Electron carriers in SnCdF<sub>6</sub> (space group R-3) was studied in HSE06 + SOC, where its Seebeck coefficient S at T = 600 K and doping concentration 1e+18 cm⁻³ equals -501 μV/K, its Seebeck coefficient S at T = 600 K and doping concentration 1e+19 cm⁻³ equals -305 μV/K and its Seebeck coefficient S at T = 600 K and doping concentration 1e+20 cm⁻³ equals -129 μV/K. Within HSE06 + SOC, electron carriers in cubic MgRbF<sub>3</sub> is found to have a Seebeck coefficient S at T = 600 K and doping concentration 1e+18 cm⁻³ of -486 μV/K, a Seebeck coefficient S at T = 600 K and doping concentration 1e+19 cm⁻³ of -291 μV/K and a Seebeck coefficient S at T = 600 K and doping concentration 1e+20 cm⁻³ of -118 μV/K. Electron carriers in InSeF (space group C2/m) was studied in r2SCAN + SOC, where its Seebeck coefficient S at T = 600 K and doping concentration 1e+18 cm⁻³ equals -408 μV/K, its Seebeck coefficient S at T = 600 K and doping concentration 1e+19 cm⁻³ equals -218 μV/K and its Seebeck coefficient S at T = 600 K and doping concentration 1e+20 cm⁻³ equals -74 μV/K. Within HSE06 + SOC, electron carriers in RbLuS<sub>2</sub>O<sub>8</sub> (space group P2/c) is found to have a Seebeck coefficient S at T = 600 K and doping concentration 1e+18 cm⁻³ of -496 μV/K, a Seebeck coefficient S at T = 600 K and doping concentration 1e+19 cm⁻³ of -300 μV/K, a Seebeck coefficient S at T = 600 K and doping concentration 1e+20 cm⁻³ of -114 μV/K and a Seebeck coefficient S at T = 600 K and doping concentration 1e+21 cm⁻³ of -21 μV/K. Electron carriers in α-La<sub>2</sub>S<sub>3</sub> was studied in HSE06 + SOC, where its Seebeck coefficient S at T = 600 K and doping concentration 1e+18 cm⁻³ equals -478 μV/K, its Seebeck coefficient S at T = 600 K and doping concentration 1e+19 cm⁻³ equals -282 μV/K and its Seebeck coefficient S at T = 600 K and doping concentration 1e+20 cm⁻³ equals -111 μV/K. Within r2SCAN + SOC, electron carriers in Mg<sub>2</sub>BaLi<sub>2</sub>Ge<sub>2</sub> (space group R-3m) (remark: The undoped crystal's own electrons and holes change the coefficient by 10 μV/K or more up to 10²⁰ per cm³ at 300 K, up to 10²⁰ at 600 K and up to 10²⁰ at 900 K, and the second set's often at heavier doping and lower temperature too. Those values hang on the overlap, and on giving electrons and holes the same relaxation time. r2SCAN can close a real gap. HSE06 gives these bands no gap) is found to have a Seebeck coefficient S at T = 600 K and doping concentration 1e+18 cm⁻³ of -37 μV/K, a Seebeck coefficient S at T = 600 K and doping concentration 1e+19 cm⁻³ of -41 μV/K, a Seebeck coefficient S at T = 600 K and doping concentration 1e+20 cm⁻³ of -71 μV/K and a Seebeck coefficient S at T = 600 K and doping concentration 1e+21 cm⁻³ of -57 μV/K. Within r2SCAN + SOC, electrons in C8H4N4O2Pb (space group C2221) (remark: The electrons are so heavy that they may hop rather than move in bands, which the calculation assumes) is found to have a Seebeck coefficient S at T = 600 K and doping concentration 1e+18 cm⁻³ of -762 μV/K, a Seebeck coefficient S at T = 600 K and doping concentration 1e+19 cm⁻³ of -564 μV/K, a Seebeck coefficient S at T = 600 K and doping concentration 1e+20 cm⁻³ of -365 μV/K and a Seebeck coefficient S at T = 600 K and doping concentration 1e+21 cm⁻³ of -164 μV/K. Within r2SCAN + SOC, mobile holes (h⁺) in V<sub>2</sub>SrO<sub>6</sub> (space group C222) (remark: The holes are so heavy that they may hop rather than move in bands, which the calculation assumes) is found to have a Seebeck coefficient S at T = 600 K and doping concentration 1e+18 cm⁻³ of 790 μV/K, a Seebeck coefficient S at T = 600 K and doping concentration 1e+19 cm⁻³ of 591 μV/K, a Seebeck coefficient S at T = 600 K and doping concentration 1e+20 cm⁻³ of 393 μV/K and a Seebeck coefficient S at T = 600 K and doping concentration 1e+21 cm⁻³ of 199 μV/K.